DFT results

H-substituted IrSi(011) (Si-terminated, one Si → H, site depth 1.5 Å) (axes b < a < c, H sits at the side of the vacancy, whose formation is included) was studied in rev-vdW-DF2, where its perpendicular height of hydrogen measured from the outermost atoms of the clean surface equals 0.05 Å, its off-center displacement of H equals 1.99 Å, its H–Ir nearest-neighbour distance equals 1.78 Å, its Bader charge of the hydrogen atom equals -0.10 e and its maximum relaxation distance of any host atom equals 0.41 Å.
Within rev-vdW-DF2, subsurface interstitial H under the stepped Rh(211) surface (the most weakly bound atom of an adsorbed layer of 9.9 H atoms/nm² (7 per cell), with the others left on the surface, most stable site up to 2.15 Å deep) is found to have a perpendicular height of hydrogen measured from the outermost atoms of the clean surface of -1.99 Å, a H–Rh nearest-neighbour distance of 1.85 Å, a r(H···H) to the closest other H in the layer of 2.44 Å and a Bader charge of the hydrogen atom of -0.06 e.